Calculated properties

| crystal | symmetry | functional | mean linear thermal expansion at 300 K in the full quasi-harmonic approximation by HSE06 [10⁻⁶/K] |
|---|---|---|---|
| CuInSnSe₄ | I-4, no. 82 | fully quasi-harmonic phonons in HSE06 (with r²SCAN's k-mesh correction) | 12.0 |